First-principles data

θ-Al2O3, N(O)–v(Al), charge -1, spin 1/2, on the Al site with 4 O at a mean 1.77 Å and the O site with 3 Al at a mean 1.79 Å, about C1 symmetry, nucleus: O with 3 Al at 1.76 to 1.89 Å, 3.12 Å from the atom with the most spin | HSE06 (remark: this charge is never the stable one) | isotropic ¹⁷O HFCC -4.17 MHz | anisotropic ¹⁷O hyperfine coupling constant b (A∥ = a + 2b) -2.51 MHz | ¹⁷O quadrupole coupling constant 2.74 MHz | asymmetry parameter η 0.35 | N↑ − N↓ in the atom's Voronoi cell 0.014 electrons | net s-electron spin within the atom's projector augmented-wave sphere 0.001 electrons
cubic Y2O3 (Ia-3), Ge on Y's site next to interstitial H, charge +2, C1 symmetry, local vibrational mode: the 2nd highest of 3 found about its light atoms, a bend or wag of H across its bond to O | r2SCAN | mode kinetic energy fraction on the defect H 0.92 | mode kinetic energy fraction on O at 0.99 Å from the defect's H 0.05 | angle between ⟨100⟩ and the displacement of the defect H atom 23 degrees
surface reaction Al(CH3)3(ads) → Al(CH3)2(ads) + CH3(ads) on Mo(321) at an initial CH3 coverage of 7.2 nm⁻², in-plane cell area 1.11 nm² | optB88-vdW//rev-vdW-DF2 (remark: the same calculation in rev-vdW-DF2 missed its lab check on clean surfaces' barriers; the saddle has no imaginary mode on a rigid slab; the layer rearranges into a higher form than its reference, and a lower one may exist; the search may have missed a lower arrangement of the layer; it binds differently on the clean surface; the clean surface's value is doubtful) | ETS(covered) − ETS(clean), both relative to the gas phase 2.58 eV
ZrB2 (P6/mmm, no. 191), Ca(Zr) center | PBEsol on r²SCAN geometries (remark: not checked against measurements; may not be converged with the cell's size) | solution energy of Ca relative to bulk Ca and bulk Zr 2.68 eV
CH3CH2CH(ads) → CH3CH2C(ads) + H(ads) on Si-terminated Mo5Si3(110) | RPBE//rev-vdW-DF2 (remark: not checked against measurements) | ΔE of reaction with adsorbates at infinite separation -0.11 eV
InGaZnO4 (P2/m, no. 10), N(O)–Sn(Ga), cation-ordered structure, O site coordinated by 2 Ga + 2 Zn, average distance 2.03 Å, total magnetic moment 1 μB for q = +1 and 0 μB for q = 0, metastable configuration for q = 0 | r2SCAN (remark: such energies were too low in their lab check) | vertical emission energy for radiative capture of an electron by the defect in charge state +1 0.30 eV | vertical photoionization energy for hole emission from charge state +1 1.49 eV
Te-substituted Si3Ge (P-4m2, 0.521% of Si atoms replaced, dopant density 1.9×10²⁰ cm⁻³), ordered (non-random) alloy, ordered array of neutral dopants, site adjacent to 2 Si and 2 Ge atoms, undoped-host r2SCAN cell, site point group C2v, SOC off | LAK on r²SCAN geometries (remark: the same calculation in HSE06 missed its lab check; another form is close in energy, and other methods may prefer it; the sampled k-points may miss some valleys) | m*_opt (undoped host + jellium, same electron concentration) 0.444 m₀ | bare plasma energy of the jellium-doped host at the same electron density 0.765 eV
gaseous Sc(OAc)3, name: tris(acetato)scandium | ωB97M-V//ωB97X-D3(BJ) (remark: the ion is at best metastable) | C 2p component of the MO hosting the attached electron after geometry relaxation of the anion 47 % | O 2p component of the MO hosting the attached electron after geometry relaxation of the anion 25 % | C 2s component of the MO hosting the attached electron after geometry relaxation of the anion 7 % | H 1s component of the MO hosting the attached electron after geometry relaxation of the anion 6 % | Sc 3d component of the MO hosting the attached electron after geometry relaxation of the anion 5 % | portion of the geometry-optimised anion's extra-electron orbital falling outside the shells occupied in the free atoms 7 %
amorphous Ga-Zn oxide (Ga:Zn = 2:1), O atom (bonded to 2 Ga and 1 Zn; 3.33 Å from the defect) at interstitial H (charge +1; as a hydroxyl; nearest metals Ga at 2.3 Å, Ga at 2.6 Å, Ga at 2.7 Å, Ga at 3.1 Å and Ga at 3.3 Å) | HSE06 on r²SCAN geometries (remark: such values missed their lab check; a learned potential made the glass; includes a lasting rearrangement of the glass) | ¹⁷O QCC (C_Q) 6.19 MHz
α-quartz SiO2, Ge(Si)–Na(i), net spin moment: 0 μB for charge +1, 1 μB for charge 0, metastable defect configuration for charge +1 | HSE06 + one-dimensional multiphonon theory (remark: one charge is never the lowest (negative U); one vibration describes it poorly; from an extrapolated curve; near or past the s-wave limit, so it only shows fast capture; such values missed their lab check badly, and real capture can be far faster) | direct multiphonon electron capture cross-section at room temperature, charge state +1 4.4e-12 cm² | direct multiphonon electron capture cross-section at 150 K, charge state +1 8e-12 cm² | direct multiphonon electron capture cross-section at 450 K, charge state +1 3e-12 cm² | direct multiphonon rate coefficient for electron capture at room temperature into the defect with initial charge q = +1 7.3e-05 cm³/s | activation energy of the electron capture cross-section near 300 K, charge state +1 -0.02 eV
amorphous In-Ga-Zn oxide (In:Ga:Zn = 2:1:3), O atom (bonded to 3 In and 1 Zn at 2.05 to 2.29 Å), defect-free, quenched sample 6 | r²SCAN with semicore states (remark: such values missed their lab check; a learned potential made the glass) | ¹⁷O QCC (C_Q) -1.85 MHz
tetragonal GeO2, Gd at the Ge position | DD-RSH-CAM (remark: this method missed its lab check on levels) | ZPL (e⁻ capture at q = 0) 3.60 eV | dFC (electron capture, initial charge state 0) 1.54 eV | mean energy of the phonons coupled to electron capture by a center of charge 0 60 meV | S (Huang–Rhys, lower bound) for e⁻ capture at q = 0 25.7 | classical barrier for nonradiative electron capture in the 0 charge state 0.69 eV | PL band maximum ħω_max for radiative capture of a CBM electron in charge state 0 2.06 eV